DFT results

MACE-MPA-0 (machine-learned potential) run on SnB₂ZrS₃O₃ in P1 finished: bulk modulus = 34 GPa
MACE-MPA-0 (machine-learned potential) run on La₂IrAg in P4/mmm finished: bulk modulus = 74 GPa
PET-MAD-S 1.6 (machine-learned potential) run on InAl₃AsSb₃ in P3m1 finished: bulk modulus = 53 GPa
GGA-PBEsol run on Ti₂Zn₃Ga in Pmm2 finished: bulk modulus = 122 GPa
GGA-PBEsol run on HfZrAu₈ in P4/m finished: bulk modulus = 173 GPa
GGA-PBEsol run on CaCu₄P₂ in R3̄m finished: bulk modulus = 105 GPa
PET-OMAD-S (machine-learned potential) run on Li2Ga2S3Se in C2 finished: bulk modulus = 43 GPa
GGA-PBEsol run on LaNiGe₂Sn in I4mm finished: bulk modulus = 93 GPa
HSE run on WCrN in P4/nmm finished: bulk modulus = 362 GPa
HSE run on KGe₂H₃O₅ in P1 finished: bulk modulus = 37 GPa
rVV10 run on Pt₃Se₄S₂ in C2/m finished: bulk modulus = 52 GPa
GGA-PBEsol run on MoIr₂CuAl₄ in P4mm finished: bulk modulus = 193 GPa